Computed values

When a recoiling In atom in InP (indium monophosphide) [F-43m] (coordination 4 P, 144-atom box, 0 K, recoil angle ≈3° to [-1-1-1] and 68° to a PKA-to-neighbor bond vector, impact parameter b = 2.2 Å for P 4.4 Å ahead) is calculated with r2SCAN molecular dynamics (remark: not checked against measurements; may be off, as a trajectory didn't conserve energy well; from the kinematics of one head-on collision with a free atom), the lowest Xe ion impact energy that can deliver the threshold recoil for any residual damage is 10.4 eV and the threshold electron energy for any lasting knock-on damage is 393 keV.